DFT (PBEsol) run on PdKRbBr2Cl2 in P2/m finished: effective mass of electrons = 0.84 m0
BEEF-vdW run on KSbS2 in P-3m1 finished: effective mass of electrons = 0.25 m0